Simulation summary

Compound & Space group & System & Functional & Remark & Result \\
\hline
Y3Rh9Sn3Si2 & P-62m & electrons & HSE06+SOC & - & maximum power factor per unit relaxation time (PF/τ) at 300 K 1.5 ×10¹⁰ W/(m K² s); maximum power factor per unit relaxation time (PF/τ) at 600 K 5.1 ×10¹⁰ W/(m K² s); maximum power factor per unit relaxation time (PF/τ) at 900 K 8.5 ×10¹⁰ W/(m K² s) \\
ZnGa3ON3 & P1 & electrons & HSE06+SOC & - & maximum power factor per unit relaxation time (PF/τ) at 300 K 1.9 ×10¹⁰ W/(m K² s); maximum power factor per unit relaxation time (PF/τ) at 600 K 5.2 ×10¹⁰ W/(m K² s); maximum power factor per unit relaxation time (PF/τ) at 900 K 9.3 ×10¹⁰ W/(m K² s) \\
tetragonal strontium oxyorthosilicate & I4/mcm & n-type carriers & r²SCAN+SOC & - & highest power factor normalised by the relaxation time at 300 K with a Seebeck coefficient of magnitude no less than 100 microvolts per K 8.6 ×10¹⁰ W/(m K² s) \\
Au2S & Pn-3m & holes & HSE06+SOC & - & maximum power factor per unit relaxation time (PF/τ) at 300 K 2.5 ×10¹⁰ W/(m K² s); maximum power factor per unit relaxation time (PF/τ) at 600 K 11 ×10¹⁰ W/(m K² s); maximum power factor per unit relaxation time (PF/τ) at 900 K 23 ×10¹⁰ W/(m K² s) \\
α-magnesium dichloride & - & n-type carriers & HSE06+SOC & - & maximum power factor per unit relaxation time (PF/τ) at 300 K 2.5 ×10¹⁰ W/(m K² s); maximum power factor per unit relaxation time (PF/τ) at 600 K 7.1 ×10¹⁰ W/(m K² s); maximum power factor per unit relaxation time (PF/τ) at 900 K 13 ×10¹⁰ W/(m K² s) \\
orthorhombic Ca$_2$BN$_2$Cl & Pnma & n-type carriers & r²SCAN+SOC & - & highest power factor normalised by the relaxation time at 300 K with a Seebeck coefficient of magnitude no less than 100 microvolts per K 2.8 ×10¹⁰ W/(m K² s); highest power factor normalised by the relaxation time at 600 K with a Seebeck coefficient of magnitude no less than 100 microvolts per K 8.5 ×10¹⁰ W/(m K² s) \\
rhombohedral strontium orthoborate & R$\bar{3}$c & n-type carriers & r²SCAN+SOC & - & maximum power factor per unit relaxation time (PF/τ) at 300 K 3.0 ×10¹⁰ W/(m K² s); maximum power factor per unit relaxation time (PF/τ) at 600 K 8.1 ×10¹⁰ W/(m K² s); maximum power factor per unit relaxation time (PF/τ) at 900 K 15 ×10¹⁰ W/(m K² s) \\
rhombohedral ZnGaAsS & R3m & n-type carriers & HSE06+SOC & - & highest power factor normalised by the relaxation time at 300 K with a Seebeck coefficient of magnitude no less than 100 microvolts per K 1.5 ×10¹⁰ W/(m K² s); highest power factor normalised by the relaxation time at 600 K with a Seebeck coefficient of magnitude no less than 100 microvolts per K 4.2 ×10¹⁰ W/(m K² s) \\
cubic SrIrP & P2$_1$3 & hole transport & HSE06+SOC & - & maximum power factor per unit relaxation time (PF/τ) at 300 K 0.40 ×10¹⁰ W/(m K² s); maximum power factor per unit relaxation time (PF/τ) at 600 K 1.3 ×10¹⁰ W/(m K² s); maximum power factor per unit relaxation time (PF/τ) at 900 K 2.7 ×10¹⁰ W/(m K² s) \\
Ag2SnTe2S & Cmc21 & electrons & r²SCAN+SOC & The undoped crystal's own electrons and holes change the coefficient by 10 μV/K or more up to 10¹⁸ per cm³ at 300 K, up to 10¹⁹ at 600 K and up to 10¹⁹ at 900 K, and the second set's often at heavier doping and lower temperature too. Those values hang on the gap, and on giving electrons and holes the same relaxation time. r2SCAN usually makes a gap too narrow. HSE06 gives these bands a gap of 0.52 eV & maximum power factor per unit relaxation time (PF/τ) at 300 K 6.8 ×10¹⁰ W/(m K² s); maximum power factor per unit relaxation time (PF/τ) at 600 K 13 ×10¹⁰ W/(m K² s); maximum power factor per unit relaxation time (PF/τ) at 900 K 17 ×10¹⁰ W/(m K² s) \\
orthorhombic Cd$_3$ZnO$_4$ & Cmmm & n-type carriers & r²SCAN+SOC & The undoped crystal's own electrons and holes change the coefficient by 10 μV/K or more up to 10¹⁸ per cm³ at 300 K, up to 10¹⁹ at 600 K and up to 10¹⁹ at 900 K, and the second set's often at heavier doping and lower temperature too. Those values hang on the gap, and on giving electrons and holes the same relaxation time. r2SCAN usually makes a gap too narrow. HSE06 gives these bands a gap of 0.92 eV & maximum power factor per unit relaxation time (PF/τ) at 300 K 1.6 ×10¹⁰ W/(m K² s); maximum power factor per unit relaxation time (PF/τ) at 600 K 4.1 ×10¹⁰ W/(m K² s); maximum power factor per unit relaxation time (PF/τ) at 900 K 6.9 ×10¹⁰ W/(m K² s) \\
monoclinic Cu$_2$ZrTeSeS & C2/m & hole transport & HSE06+SOC & - & maximum power factor per unit relaxation time (PF/τ) at 300 K 5.7 ×10¹⁰ W/(m K² s); maximum power factor per unit relaxation time (PF/τ) at 600 K 11 ×10¹⁰ W/(m K² s); maximum power factor per unit relaxation time (PF/τ) at 900 K 16 ×10¹⁰ W/(m K² s) \\
LiErS2 & R-3m & holes & HSE06 hybrid DFT & - & maximum power factor per unit relaxation time (PF/τ) at 300 K 10 ×10¹⁰ W/(m K² s); maximum power factor per unit relaxation time (PF/τ) at 600 K 34 ×10¹⁰ W/(m K² s); maximum power factor per unit relaxation time (PF/τ) at 900 K 61 ×10¹⁰ W/(m K² s) \\
AgCuCdSnSe4 & I-4 & holes & r²SCAN+SOC & The undoped crystal's own electrons and holes change the coefficient by 10 μV/K or more up to 10¹⁹ per cm³ at 300 K, up to 10²⁰ at 600 K and up to 10²⁰ at 900 K, and the second set's often at heavier doping and lower temperature too. Those values, of which some even have their sign reversed, hang on the gap, and on giving electrons and holes the same relaxation time. r2SCAN usually makes a gap too narrow. HSE06 gives these bands a gap of 0.56 eV & highest power factor normalised by the relaxation time at 300 K with a Seebeck coefficient of magnitude no less than 100 microvolts per K 12 ×10¹⁰ W/(m K² s) \\
Sr2CrO5 & C2/m & electrons & HSE06+SOC & The electrons are so heavy that they may hop rather than move in bands, which the calculation assumes & maximum power factor per unit relaxation time (PF/τ) at 300 K 9.7 ×10¹⁰ W/(m K² s); maximum power factor per unit relaxation time (PF/τ) at 600 K 10 ×10¹⁰ W/(m K² s); maximum power factor per unit relaxation time (PF/τ) at 900 K 9.3 ×10¹⁰ W/(m K² s) \\
monoclinic BaInTaO$_5$ & C2/c & n-type carriers & r²SCAN+SOC & - & maximum power factor per unit relaxation time (PF/τ) at 300 K 2.9 ×10¹⁰ W/(m K² s); maximum power factor per unit relaxation time (PF/τ) at 600 K 7.6 ×10¹⁰ W/(m K² s); maximum power factor per unit relaxation time (PF/τ) at 900 K 13 ×10¹⁰ W/(m K² s) \\